Computed values

RPBE on rescaled r2SCAN geometries gives a single C atom inserted into amorphous W36Si14N50 (in one cell, at the highest saddle of the easiest endless path, with nearby atoms N 1.29, W 2.18, W 2.28 Å away, without zero-point energy) (remark: not checked against measurements; the glass itself settled at a saddle, which makes this unsure; for H in metallic glasses such barriers are mostly above the measured ones; a learned potential made the glass) an activation energy of permeation per atom, from diamond of 2.86 eV.

PBEsol on rescaled r2SCAN geometries gives a single He atom inserted into amorphous Ta4N5 (in one cell, at the highest saddle of the easiest endless path, with nearby atoms N 1.95, N 1.96, Ta 2.15, N 2.19, N 2.23, Ta 2.28, Ta 2.63, Ta 2.71 Å away, without zero-point energy) (remark: not checked against measurements; a cell of the glass isn't fully settled; the settled glass's own saddles weren't calculated, which makes the barrier unsure; for H in metallic glasses such barriers are mostly above the measured ones; a learned potential made the glass) a solution energy plus diffusion barrier per atom, from He gas of 2.92 eV and an activation energy for diffusion of 2.10 eV.

r²SCAN gives a single Cl atom inserted into amorphous W2N (in one cell, at the highest saddle of the easiest endless path, with nearby atoms W 2.40, W 2.47, W 2.49, N 2.57, W 2.57, N 2.62, N 2.66, W 2.71, W 2.95 Å away, without zero-point energy) (remark: not checked against measurements; the glass itself settled at a saddle, which makes this unsure; for H in metallic glasses such barriers are mostly above the measured ones; a learned potential made the glass) an activation energy for permeation per atom relative to Cl2 gas of 4.12 eV.

r²SCAN gives a single Cl atom inserted into amorphous Ru80P20 (in one cell, at the highest saddle of the easiest endless path, with nearby atoms Ru 2.20, Ru 2.24, Ru 2.24, Ru 2.27, Ru 2.29, Ru 2.74 Å away, without zero-point energy) (remark: not checked against measurements; for H in metallic glasses such barriers are mostly above the measured ones; a learned potential made the glass) an activation energy for permeation per atom relative to Cl2 gas of 4.25 eV.

r²SCAN gives a single N atom inserted into amorphous Ta75Si25 (in one cell, at the highest saddle of the easiest endless path, with nearby atoms Si 1.82, Ta 2.12, Ta 2.14, Ta 2.36, Ta 2.44, Ta 2.65 Å away, without zero-point energy) (remark: not checked against measurements; for H in metallic glasses such barriers are mostly above the measured ones; a learned potential made the glass) an activation energy for permeation per atom relative to N2 gas of -0.51 eV.

PBEsol on rescaled r2SCAN geometries predicts that a single N atom inserted into amorphous Ti35Al15N50 (in one cell, at the highest saddle of the easiest endless path, with nearby atoms Al 1.87, Ti 1.87, Ti 2.30, Ti 2.36 Å away, without zero-point energy) (remark: not checked against measurements; an unconverged hop may be higher; exchange with the host's own atoms wasn't searched, and may be easier; for H in metallic glasses such barriers are mostly above the measured ones; a learned potential made the glass) has an activation energy for permeation per atom relative to N2 gas of 1.79 eV and an activation energy for diffusion of 3.56 eV.

RPBE on rescaled r2SCAN geometries gives a single C atom inserted into amorphous Ru70Ta30 (in one cell, at the highest saddle of the easiest endless path, with nearby atoms Ru 1.98, Ru 1.98, Ru 2.04, Ru 2.09, Ta 2.21, Ta 2.55 Å away, without zero-point energy) (remark: not checked against measurements; for H in metallic glasses such barriers are mostly above the measured ones; a learned potential made the glass) an activation energy of permeation per atom, from diamond of 0.87 eV and an activation energy for diffusion of 1.22 eV.

RPBE on rescaled r2SCAN geometries predicts that a single Br atom inserted into amorphous Ru50Ta50 (in one cell, at the highest saddle of the easiest endless path, with nearby atoms Ru 2.33, Ta 2.39, Ta 2.50, Ru 2.61, Ru 2.71, Ta 2.74, Ta 2.77, Ta 2.85 Å away, without zero-point energy) (remark: not checked against measurements; the chain of hops may not join up in DFT; for H in metallic glasses such barriers are mostly above the measured ones; a learned potential made the glass) has an activation energy for permeation per atom relative to Br2 gas of 4.30 eV.

r²SCAN predicts that a single H atom inserted into amorphous Ru37Ta37N26 (in one cell, at the highest saddle of the easiest endless path, with nearby atoms Ru 1.68, Ru 1.71, Ta 1.92 Å away, without zero-point energy) (remark: not checked against measurements; for H in metallic glasses such barriers are mostly above the measured ones; a learned potential made the glass) has an activation energy for permeation per atom relative to H2 gas of 0.43 eV and an activation energy for diffusion of 0.87 eV.

PBEsol on rescaled r2SCAN geometries gives a single O atom inserted into amorphous Hf41Si11N48 (mean over cells, without zero-point energy) (remark: not checked against measurements; an unconverged hop may be higher; the glass itself settled at a saddle, which makes this unsure; for H in metallic glasses such barriers are mostly above the measured ones; a learned potential made the glass) a per-atom permeation barrier with respect to gaseous triplet O2 of -2.46 eV.

PBEsol on rescaled r2SCAN geometries predicts that a single Ar atom inserted into amorphous Ta36Si14N50 (in one cell, at the highest saddle of the easiest endless path, with nearby atoms N 2.44, N 2.45, Ta 2.48, Ta 2.55, Si 2.59, N 2.63, Si 2.67, N 2.74, N 2.76, Ta 2.95, Ta 3.01 Å away, without zero-point energy) (remark: not checked against measurements; one hop may have a higher saddle; for H in metallic glasses such barriers are mostly above the measured ones; a learned potential made the glass) has a solution energy plus diffusion barrier per atom, from Ar gas of 7.00 eV and an activation energy for diffusion of 4.13 eV.

r²SCAN gives a single F atom inserted into amorphous Cu50Ta50 (mean over cells, without zero-point energy) (remark: not checked against measurements; for H in metallic glasses such barriers are mostly above the measured ones; a learned potential made the glass) an activation energy for permeation per atom relative to F2 gas of -1.06 eV and an activation energy for diffusion of 1.52 eV.

RPBE on rescaled r2SCAN geometries gives a single B atom inserted into amorphous TaN (in one cell, at the highest saddle of the easiest endless path, with nearby atoms N 2.03, Ta 2.08, Ta 2.13, Ta 2.26, Ta 2.27, Ta 2.28, Ta 2.53 Å away, without zero-point energy) (remark: not checked against measurements; for H in metallic glasses such barriers are mostly above the measured ones; a learned potential made the glass) a permeation activation energy per atom, referred to the α-rhombohedral B reference state of 2.60 eV.

PBEsol on rescaled r2SCAN geometries gives a single S atom inserted into amorphous Ti37Al27C36 (in one cell, at the highest saddle of the easiest endless path, with nearby atoms Al 2.23, Al 2.33, Al 2.36, Ti 2.39, Ti 2.66 Å away, without zero-point energy) (remark: not checked against measurements; for H in metallic glasses such barriers are mostly above the measured ones; a learned potential made the glass) a per-atom permeation barrier with respect to gaseous triplet S2 of -0.19 eV.

PBEsol on rescaled r2SCAN geometries gives an extra He atom in amorphous WSi2 (in one cell, at the highest saddle of the easiest endless path, with nearby atoms W 2.05, Si 2.21, Si 2.36 Å away, without zero-point energy) (remark: not checked against measurements; for H in metallic glasses such barriers are mostly above the measured ones; a learned potential made the glass) a solution energy plus diffusion barrier per atom, from He gas of 3.72 eV.

r²SCAN gives a single O atom inserted into amorphous Ni60Nb40 (mean over cells, without zero-point energy) (remark: not checked against measurements; an unconverged hop may be higher; for H in metallic glasses such barriers are mostly above the measured ones; a learned potential made the glass) a per-atom permeation barrier with respect to gaseous triplet O2 of -1.92 eV.

PBEsol on rescaled r2SCAN geometries predicts that a single C atom inserted into amorphous Ru80P20 (in one cell, at the highest saddle of the easiest endless path, with nearby atoms Ru 1.87, Ru 1.88, Ru 2.03, Ru 2.05 Å away, without zero-point energy) (remark: not checked against measurements; for H in metallic glasses such barriers are mostly above the measured ones; a learned potential made the glass) has an activation energy of permeation per atom, from diamond of 1.93 eV and an activation energy for diffusion of 1.38 eV.